{"compound": "trigonal AlBCSe", "space_group": "#156", "method": "LDA", "mean density of states in a window of roughly ±0.2 eV centred on EF [states/eV per atom]": 0.243, "Fermi velocity averaged over the Fermi surface [10⁵ m/s]": 9.805}
{"compound": "orthorhombic TiVCo2", "space_group": "#25", "system": "+1.2% (001) biaxial strain", "method": "LDA", "mean density of states in a window of roughly ±0.2 eV centred on EF [states/eV per atom]": 1.354, "Fermi velocity averaged over the Fermi surface [10⁵ m/s]": 2.312}